* Li2BaCaSb2 in P-3m1: DFT (r2SCAN) atomic volume 28.0 Å3/atom
* trigonal Pb3Zn3SeTe5 in P3m1, trigonal, P = 1.5 GPa: MACE-MPA-0 (machine-learned potential) atomic volume 34.5 Å3/atom
* ZrHfN2 in Pmmn: DFT (PBEsol) (remark: without LO-TO splitting) highest-frequency Γ mode without LO–TO splitting 535 cm⁻¹
* orthorhombic Al2Sn2Se3S in Fmm2, orthorhombic, uniaxially strained by -3% along [010]: HISS atomic volume 25.3 Å3/atom